First-principles data

Compound; Space group; System; Theory; Remark; Result
gas-phase dissociation SnMe2(OMe)⁻ → SnMe2 + OCH3⁻; -; -; ωB97M-V//ωB97X-D3(BJ); not checked against measurements; dissociation energy D_0 2.68 eV
B- and P-doped silica glass with B:P:Si = 3:2:14 (simulated as Si28B6P4O75); -; reaction P-O + H2O → P-OH + H-O of one molecule with one P-O bond, at one 1.56 Å bond picked as typical, with the attacked P bonded to 4 O, and the leaving O to 1 P and 1 Si at an angle of 151° to the bond; r2SCAN+rVV10; the glass is a bond-switching model; "computed band gap at Γ of the host cell before the molecule is added 5.78 eV; computed Γ-point band gap of the supercell in the pre-reaction complex 5.76 eV; computed zone-centre energy gap of the cell at the product geometry 5.77 eV"
amorphous Zr2Al2O7; -; reaction Zr-O + H2O → Zr-OH + H-O of one molecule with one Zr-O bond, at one 2.28 Å bond picked as typical, with the attacked Zr bonded to 8 O, and the leaving O to 2 Al and 2 Zr at angles of 99°, 102° and 135° to the bond, before the molecule comes; r2SCAN+rVV10; a learned potential made the glass; "net charge on the attacked Zr by Bader partitioning 2.65 e; Bader charge of the leaving oxygen -1.54 e"
bare tungsten(110); -; "reaction HfCp(NMe2)3 → C11H22HfN3* + H* (by C-H scission; HfCp(NMe2)3 = (cyclopentadienyl)tris(dimethylamido)hafnium) at a full inhibitor layer of methanethiol (bound by MeSH → CH3S* + ½ H2; 8.1 per nm²), 1.48 nm² cell, gas at 10 Pa"; transition-state theory on rev-vdW-DF2//r2SCAN+rVV10; "not checked against measurements; with estimated vibrations"; "Arrhenius activation energy at 250 °C, relative to the adsorbed state 3.40 eV; log10 of the rate constant from the adsorbed state in s⁻¹ at 250 °C -24.5; log10 of the reaction probability at 250 °C -38.7"
calcium- and titanium-codoped wurtzite Al0.75Sc0.25N, with 8.33% and 8.33% of cation sites occupied, respectively; -; stress-free, one quasi-random Al28Sc12Ti4Ca4N48 cell; DFT (LDA); -; stiffened longitudinal acoustic velocity along c 8.27 km/s
hydrogen-passivated Si(100)-2×1 surface with a single H on every dimer atom; -; "C atom (in C10H14IrO4; bonded to O and 2 C; one of 4 alike) of the adsorbed product of the step Si-H* + Ir(acac)3 → Si-Ir(acac)2* + Hacac, coverage 0.85 per nm²"; HSE06 ΔSCF on r2SCAN+rVV10 geometries; "its lab check passed, but had no case like this; the product may have lower forms; less sure, as electrons probably drifted into a level that the hole pulls down"; EB(C 1s) (adsorbate-free surface E_vac = 0, calibrated to one experimental line) 291.60 eV
gas-phase reaction Sc(iBu)3 → ScH(iBu)2 + Me2C=CH2; -; -; r2SCAN-D4//PBE0-D3(BJ); "not checked against measurements; the saddle lies below the separated products"; single-step barrier height in enthalpy at 298 K 59.7 kJ mol⁻¹
an extra F atom in amorphous MoN; -; in one cell, at the highest saddle of the easiest endless path, with nearby atoms Mo 2.06, Mo 2.07, Mo 2.14, N 2.21, N 2.23, N 2.33, Mo 2.51 Å away, without zero-point energy; DFT-r2SCAN; "not checked against measurements; a most stable site has a host atom moved to another place, and a lower one may have been missed; for H in metallic glasses such barriers are mostly above the measured ones; a learned potential made the glass"; diffusion activation energy 3.06 eV
InMgLi2; Fm-3m; -; DFT-HSE06; not checked against measurements; ρ₀λ product (constant mean free path approximation) 11.6 ×10⁻¹⁶ Ω m²
gas-phase reaction PBr2 → PBr + Br; -; -; a collision-limit estimate on PBE0-D3(BJ); not checked against measurements; "log10 of an upper bound on the high-pressure rate constant in s⁻¹ at 200 °C -13.9; log10 of an upper bound on the high-pressure rate constant in s⁻¹ at 300 °C -8.7; log10 of an upper bound on the high-pressure rate constant in s⁻¹ at 400 °C -5.1"
InGaZnO4 (amorphous); -; "Zn atom (with a share of the trapped electrons; neighbours O at 2.01, 2.01 and 2.22 Å; nearest metal Ga at 2.48 Å; 3.75 Å from the defect) at interstitial H (charge -1; as a hydroxyl; nearest metals Ga at 2.4 Å, Ga at 2.5 Å, Zn at 2.8 Å, Ga at 2.9 Å and Ga at 3.1 Å)"; LAK ΔSCF on r2SCAN geometries; "not checked against measurements; a learned potential made the glass; metals trap two of the electrons, and in HSE06 such forms are almost never as stable as charge +1; without the cell's charged background, about 0.2 eV higher per unit of positive charge"; zinc 2p core-level binding energy minus its mean value in the film without defects 0.07 eV
Cu; Fm-3m; solute Mn on the (111) surface, unreconstructed, with the B step (close-packed, with a triangular microfacet), on the vicinal (332) surface with terraces 11.7 Å wide, one Mn per 7.6 Å of step, with Mn in place of a top-layer Cu atom at the step's foot; DFT-PBEsol; converged only to about 0.04 eV; work function change relative to the clean surface 0.07 eV